DFT results

Within r2SCAN0, Sr4Te3S (Pm-3m) (remark: doubtful: it includes the strain energy of another functional's geometry) is found to have an energy relative to the composition-weighted average of SrTe and SrS in their Fm-3m forms of 72.32 meV atom⁻¹.